Computed values

When a Zn atom (bonded to 5 O and 1 H; to 5 O without the defect; 2.04 Å from the defect) at interstitial H (charge -1; as H on metal; nearest metals Zn at 1.6 Å, Zn at 2.0 Å, Zn at 2.6 Å, Ga at 3.1 Å and Ga at 3.2 Å) in amorphous InGaZnO4 of low density (5.53 g/cm³) is calculated with LAK on r²SCAN geometries (remark: such values missed their lab check; a learned potential made the glass; usually not the lowest form at this charge), the ⁶⁷Zn C_Q is 16.0 MHz.